DFT results

crystal, system, method, remark, ⁶⁹Ga principal hyperfine coupling constant (smallest in magnitude) [MHz], intermediate-magnitude principal value of the ⁶⁹Ga hyperfine tensor [MHz], principal value of A(⁶⁹Ga) with the greatest magnitude [MHz]
hexagonal gallium nitride, "Cd_Ga-Mg_Ga associate, charge -1, spin 1/2, about Cs symmetry, nucleus: Ga with 4 N at 1.91 to 1.95 Å, 1.91 Å from the atom with the most spin, mean of 2 alike", hybrid DFT (HSE06), the isotropic part lacks core polarization, -86.9, -88.2, -91.1